DFT results

PBEsol run on amorphous SiO2 surface carrying 4.1 × 10¹⁴ OH/cm², band of the O-H stretch of hydrogen-bonded OH bonded to Si (the lower in wavenumber of 2 such; one mode per cell) at the reacting site before the step O-H* + O-Hf(OH)3* → (O)2Hf(OH)2* + H2O (earlier: HfCl4 binds at O-H and loses Cl as HCl, then H2O replaces the grafted group's Cl with OH, releasing HCl (three times)), 1.5 nm² per periodic cell (remark: not checked against measurements; one small patch, and a learned potential made the glass) finished: infrared intensity (per cell, field normal to the surface) = 600 km/mol